Calculated properties

A silver atom occupying an iridium lattice site (AgIr) in Ta-Nb-Ir compound Ta$_2$NbIr (No. 131) (1 in every 8 substituted) was studied in MACE-MPA-0 (machine-learned potential), where its substitutional energy equals 2.82 eV.
Within r²SCAN+D3(BJ)-ATM, a scandium atom occupying a tantalum lattice site (ScTa) (site 3 of 3) in Ta-Mo compound Ta$_5$Mo (No. 12) (1 in every 20 substituted) is found to have a substitutional energy of 0.78 eV.
Within rVV10, an antimony atom occupying a tin lattice site (SbSn) (next to 6 Se) in S1 Se5 Sn2 Ta1 (No. 156) (1 in every 8 substituted) is found to have a substitutional energy of 0.67 eV.
A scandium atom occupying a rhodium lattice site (ScRh) in PdRhSe$_3$ (palladium rhodium selenide) (No. 148) (1 in every 6 substituted) was studied in r²SCAN+SOC (remark: doubtful: it includes the strain energy of another functional's geometry), where its substitutional energy equals -2.70 eV.
Within DFT (LDA), Pt substituting for Cu in AgCuAl6 (Fm-3m) (1 in 4) (remark: doubtful: it includes the strain energy of another functional's geometry) is found to have a substitutional energy of -1.70 eV.
Within DFT (r2SCAN), Ge substituting for Si (site 2 of 3) in Y2RuIr3Si4 (P-4m2) (1 in 16) is found to have a substitutional energy of 0.69 eV.
Within DFT-PBEsol, a tantalum atom occupying a tin lattice site (TaSn) in Cu$_2$ZnSnS$_4$ (copper zinc tin sulfide) (No. 31) (1 in every 4 substituted) is found to have a substitutional energy of -0.28 eV.
Sn substituting for Al (site 2 of 2) in In4GaAl3P8 (Cm) (1 in 6) was studied in r²SCAN+SOC (remark: doubtful: it includes the strain energy of another functional's geometry), where its substitutional energy equals 2.40 eV.
Within PET-OMat-S (machine-learned potential), a tin atom occupying a hafnium lattice site (SnHf) in rocksalt HfC (No. 225) (1 in every 16 substituted) is found to have a substitutional energy of 5.81 eV.
Within r²SCAN+rVV10, a sulfur atom occupying an arsenic lattice site (SAs) (site 1 of 2) in As3 In4 N1 (No. 38) (1 in every 12 substituted) (remark: doubtful: it includes the strain energy of another functional's geometry) is found to have a substitutional energy of -1.22 eV.
A titanium atom occupying a molybdenum lattice site (TiMo) in wolframite-type MgMoO$_4$ (1 in every 4 substituted) was studied in DFT (r2SCAN), where its substitutional energy equals 1.31 eV.
A hafnium atom occupying a titanium lattice site (HfTi) in Ti$_8$Co$_2$PdSb$_4$ (titanium cobalt palladium antimonide) (No. 5) (1 in every 16 substituted) was studied in DFT-PBEsol, where its substitutional energy equals 0.10 eV.
Within MACE-MPA-0 (machine-learned potential), S substituting for O (site 2 of 2) in Sr5CaO6 (C2/m) (1 in 24) is found to have a substitutional energy of 2.63 eV.
A copper atom occupying a zinc lattice site (CuZn) in Zn-Sn compound ZnSn$_2$ (No. 225) (1 in every 8 substituted) was studied in SevenNet-l3i5 (machine-learned potential), where its substitutional energy equals -0.18 eV.
Ir substituting for Fe (site 2 of 4) in Fe13Ge3 (Pm-3m) (1 in 26) was studied in DFT (r2SCAN), where its substitutional energy equals -0.03 eV.
An oxygen atom occupying a nitrogen lattice site (ON) in antiperovskite Sm$_3$InN (1 in every 8 substituted) was studied in DFT-PBEsol, where its substitutional energy equals -3.24 eV.
A chromium atom occupying a silicon lattice site (CrSi) (9-fold site) in Ta$_5$Si$_3$ (tantalum silicide) (No. 69) (1 in every 12 substituted) was studied in PET-OMat-S (machine-learned potential), where its substitutional energy equals 2.55 eV.
Ni substituting for Pd in PtPdSi (Pnma) (1 in 8) was studied in DFT-PBEsol, where its substitutional energy equals 0.72 eV.
A selenium atom occupying a tellurium lattice site (SeTe) (4-fold site) in ZrTiTe$_3$ (zirconium titanium telluride) (No. 2) (1 in every 18 substituted) was studied in r²SCAN+SOC (remark: doubtful: it includes the strain energy of another functional's geometry), where its substitutional energy equals -0.75 eV.
Al substituting for Ga in beta-GaS (P63/mmc) (1 in 16) was studied in r²SCAN+rVV10, where its substitutional energy equals -0.55 eV.
Hf substituting for V (site 2 of 4) in V3S5 (P-1) (1 in 12) was studied in PET-OMat-S (machine-learned potential), where its substitutional energy equals -1.57 eV.
A potassium atom occupying a thorium lattice site (KTh) in cubic Laves phase Mg$_2$Th (1 in every 8 substituted) was studied in DFT-PBEsol, where its substitutional energy equals 1.21 eV.
Ga substituting for B in Pt3B2 (R-3c) (1 in 16) was studied in MS0 (remark: doubtful: it includes the strain energy of another functional's geometry), where its substitutional energy equals 0.11 eV.
A gallium atom occupying an aluminum lattice site (GaAl) in Hf-Pt-Al compound Hf$_2$PtAl$_2$ (No. 127) (1 in every 16 substituted) was studied in OFR2 (remark: doubtful: it includes the strain energy of another functional's geometry), where its substitutional energy equals -0.12 eV.